Simulation summary

crystal  case  functional  remark  quadrupole coupling C_Q of ¹⁷O [MHz]
InGaZnO4 with an amorphous structure  O atom (bonded to 3 In and 1 Ga; 3.58 Å from the defect) at an O vacancy (charge 0; the missing O was bonded to 1 In and 3 Zn; nearest metals Zn at 1.6 Å, In at 1.7 Å, Zn at 1.8 Å, Zn at 2.8 Å and Zn at 3.3 Å)  HSE06 on r2SCAN geometries  such values missed their lab check; a learned potential made the glass; includes a lasting rearrangement of the glass  -1.11